Simulation summary

formula  space group  system  theory  remark  result
cubic C  Fd-3m  substitutional Er, charge -1, no free-carrier scattering, 1e20 defects/cm³  PBEsol (partly with r2SCAN force constants) + T-matrix and Boltzmann transport  the same calculation in r2SCAN missed its lab check on dopants that give free carriers; from a small supercell, whose images affect the defect strongly  lattice thermal conductivity (LTC) at T = 200 K 354 W m⁻¹ K⁻¹; lattice thermal conductivity (LTC) at T = 400 K 372 W m⁻¹ K⁻¹; lattice thermal conductivity (LTC) at T = 600 K 349 W m⁻¹ K⁻¹
Si-Si bond oxidation by peracetic acid in water (Si cluster model Si(SiH3)2F-SiH3)  -  stepwise oxidation mechanism, 3 additional explicit waters, etchant concentration 1 mol/L  LC-ωPBE-D3(BJ)/SMD//B3LYP-D4  this method missed its lab check  Gibbs free energy of the reactant complex relative to the separated reactants at 25 °C 24.5 kJ mol⁻¹; Gibbs free energy of the intermediate (adduct) relative to the separated reactants at 25 °C 46.8 kJ mol⁻¹; Gibbs free energy of TS2 (Si–O bond formation, Si–Si and O–O bond cleavage, 2 H transfers) relative to the separated reactants at 25 °C 97.7 kJ mol⁻¹; G(product complex) − G(separated reactants) at 25 °C -492.3 kJ mol⁻¹
an adlayer of CHC on Si-terminated PtSi(011) (axes b < a < c)  -  1.58 nm² cell  rev-vdW-DF2  not checked against measurements  average formation energy per adsorbate at a coverage of 0.6 nm⁻², relative to gas-phase CH4 and H2 3.52 eV; average formation energy per adsorbate at a coverage of 2.5 nm⁻², relative to gas-phase CH4 and H2 3.52 eV; average formation energy per adsorbate at a coverage of 5.1 nm⁻², relative to gas-phase CH4 and H2 3.52 eV; average formation energy per adsorbate at a coverage of 6.3 nm⁻², relative to gas-phase CH4 and H2 3.72 eV
hydroxylated β-Ga2O3(010), with 5.8 terminal OH and 5.8 bridging OH per nm²  -  surface Ga atom (bonded to 4 O; 1.6 Å below the surface's top heavy atom; one of 4 alike)  r2SCAN ΔSCF on r2SCAN+rVV10 geometries  its lab check passed, but had no case like this  Ga 2p3/2 chemical shift referenced to the substrate's own Ga 2p3/2 line 0.03 eV; initial-state component of the Ga 2p3/2 binding energy shift with respect to the substrate line -0.12 eV; relaxation contribution to the Ga 2p3/2 chemical shift with respect to the substrate peak 0.15 eV